Calculated properties

We ran r2SCAN+U on 4H-MnBaO$_2$ and found that its average volume per atom is 17.2 Å^3/atom.
When Fe3Co4Si in P4/mbm is calculated with r2SCAN, the average volume per atom is 11.2 Å^3/atom.
When AlPtY$_2$ in Amm2 is calculated with r2SCAN, the average volume per atom is 23.4 Å^3/atom.
When MoNbCa$_2$O$_6$ in P2$_1$/c is calculated with r2SCAN, the average volume per atom is 12.1 Å^3/atom.
We ran r2SCAN on MnFe5B3 in C222 and found that its average volume per atom is 9.3 Å^3/atom.
When Ga2SiO3 in P1 is calculated with r2SCAN, the average volume per atom is 14.4 Å^3/atom.
When Y2Zn2TaN5 in Cm is calculated with r2SCAN, the average volume per atom is 13.4 Å^3/atom.
We ran r2SCAN+rVV10 on BiSbF in P2$_1$/c and found that its average volume per atom is 24.8 Å^3/atom.